Calculated properties

Crystal	Symmetry	System	Theory	Remark	Result
IrPt4Ni5	P4/mmm	-	PET-OMat-S (machine-learned potential)	-	compression modulus 221 GPa
Si<sub>10</sub>C<sub>9</sub>Br	P3m1	middle one of the dopant pairs	B1WC	doubtful: it includes the strain energy of another functional's geometry	E<sub>int</sub> of the pair (< 0 for attraction) -0.736 eV
LiGeBiTe<sub>3</sub>	P3m1	-	PBEsol	doubtful	electron effective mass 0.21 m_e
(11-20)-oriented Eu<sub>2</sub>H<sub>3</sub>Br surface	P-3m1	5.9 Å slab	PBEsol	-	magnetization M 2.3 μB/atom